Simulation summary

Bi3Os3O11 [Pn-3], (111) surface; r2SCAN; work function: 4.64 eV
zinc germanium nitride [Pmc2_1]; HSE06; formation energy: -0.23 eV/atom
Sr2HgAs2 [Cmc21]; HSE06; computed band gap: 0.70 eV
Cd3HgSb3As2P3 [P1]; Boltzmann equation in r²SCAN; mean lattice thermal conductivity at 300 K by the Boltzmann equation in r2SCAN: 1.04 W/(m K); lattice thermal conductivity in its worst direction at 300 K by the Boltzmann equation in r2SCAN: 0.79 W/(m K); ratio of the best direction's lattice thermal conductivity to the worst's at 300 K by the Boltzmann equation in r2SCAN: 1.71; mean width of the phonons, as a share of their frequency, at 300 K by the Boltzmann equation in r2SCAN: 2.49 %; share of the lattice thermal conductivity that is tunnelling between modes at 300 K by the Boltzmann equation in r2SCAN: 9.61 %